With r²SCAN+D4, we obtain for HAsO₂ (Pna2₁, No. 33) a formation energy from the elements of -1.19 eV/atom.

With Boltzmann equation in r²SCAN, we obtain for SrTeS3 (P212121) (temperature: 300) a directionally averaged lattice thermal conductivity κ_L at room temperature from the r2SCAN phonon BTE of 0.50 W m-1 K-1.

Calculations on NiRuBeSi (F4̄3m, No. 216) with DFT-r2SCAN yield a compression modulus of 243 GPa.

Calculations on BaPtSb (P6̄m2, No. 187) with anisotropic Eliashberg theory in PBEsol, with spin-orbit coupling yield a Tc within anisotropic Migdal-Eliashberg theory (SOC included) of 3.7 K.

Calculations on PbC₄O₄ (C2/m, No. 12) with r²SCAN+rVV10 yield an atomic volume of 12.9 Å³/atom.

Calculations on Ca2MgN (R-3m) with r²SCAN+rVV10 yield a formation energy from the elements of -0.66 eV/atom.

With PET-OMAD, anharmonic (SCPH) (on a structure that the potential relaxed and DFT didn't), we obtain for KMgBr₃ (P6₃/m, No. 176) (temperature: 300) a lowest static phonon frequency in the supercell at room temperature (SCPH, machine-learned potential) of -9 cm^-1, a lowest static phonon frequency among unit-cell-doubling modes at room temperature from SCPH using a machine-learning interatomic potential of -9 cm^-1, a static ω(Γ) of the lowest optical mode, if IR-active, at room temperature (SCPH, MLIP) of 14 cm^-1 and an anharmonicity metric σ_A (MLFF-based SCPH, T = 300 K) of 0.44.

Calculations on BaZnSi₂O₆ (C2/c, No. 15) with DFT-r2SCAN yield a calculated min. direct gap of 4.85 eV.